First-principles data

Q: What does a learned potential, on a structure that the potential relaxed and DFT didn't give for the osmium oxide OsO₃ in Fd3̄m?
A: The equilibrium volume V_0 from ML force field relaxation only (no DFT relaxation) is 15.85 Å³/atom, the E_f (MLIP energy and geometry, not DFT-relaxed) is -0.762 eV per atom and the ML-potential decomposition energy (negative if stable, structure relaxed by the potential and not by DFT) is 145 meV/atom.

Q: What does a learned potential, on a structure that the potential relaxed and DFT didn't give for Li₂MgSn₂ intermetallic in I4mm?
A: The equilibrium volume V_0 from ML force field relaxation only (no DFT relaxation) is 20.68 Å³/atom, the E_f (MLIP energy and geometry, not DFT-relaxed) is -0.263 eV per atom and the ML-potential decomposition energy (negative if stable, structure relaxed by the potential and not by DFT) is 92 meV/atom.

Task: estimate the a learned potential, on a structure that the potential relaxed and DFT didn't result for the sodium palladium oxide Na₄PdO₂ in R3̄m.
Answer: equilibrium volume V_0 from ML force field relaxation only (no DFT relaxation) 14.71 Å³/atom, E_f (MLIP energy and geometry, not DFT-relaxed) -1.066 eV per atom and ML-potential decomposition energy (negative if stable, structure relaxed by the potential and not by DFT) 150 meV/atom

Q: What does a learned potential, on a structure that the potential relaxed and DFT didn't give for the cesium silver gold iodide Cs₂AgAuI₄ in Cm?
A: The equilibrium volume V_0 from ML force field relaxation only (no DFT relaxation) is 42.82 Å³/atom, the E_f (MLIP energy and geometry, not DFT-relaxed) is -0.933 eV per atom and the ML-potential decomposition energy (negative if stable, structure relaxed by the potential and not by DFT) is 64 meV/atom.

Q: What does a learned potential, on a structure that the potential relaxed and DFT didn't give for BaMg3Si in P63/mmc?
A: The equilibrium volume V_0 from ML force field relaxation only (no DFT relaxation) is 26.97 Å³/atom, the E_f (MLIP energy and geometry, not DFT-relaxed) is -0.023 eV per atom and the ML-potential decomposition energy (negative if stable, structure relaxed by the potential and not by DFT) is 257 meV/atom.

Task: estimate the a learned potential, on a structure that the potential relaxed and DFT didn't result for the lanthanum ruthenium tin oxide LaRuSnO in P4/nmm.
Answer: equilibrium volume V_0 from ML force field relaxation only (no DFT relaxation) 20.09 Å³/atom, E_f (MLIP energy and geometry, not DFT-relaxed) -1.644 eV per atom and ML-potential decomposition energy (negative if stable, structure relaxed by the potential and not by DFT) 183 meV/atom

Q: What does a learned potential, on a structure that the potential relaxed and DFT didn't give for KPtZn intermetallic in Pnma?
A: The equilibrium volume V_0 from ML force field relaxation only (no DFT relaxation) is 21.20 Å³/atom, the E_f (MLIP energy and geometry, not DFT-relaxed) is -0.083 eV per atom and the ML-potential decomposition energy (negative if stable, structure relaxed by the potential and not by DFT) is 340 meV/atom.

Q: What does a learned potential, on a structure that the potential relaxed and DFT didn't give for the potassium sodium platinum germanide K₂NaPtGe₄ in Pmmn?
A: The equilibrium volume V_0 from ML force field relaxation only (no DFT relaxation) is 26.36 Å³/atom, the E_f (MLIP energy and geometry, not DFT-relaxed) is -0.211 eV per atom and the ML-potential decomposition energy (negative if stable, structure relaxed by the potential and not by DFT) is 70 meV/atom.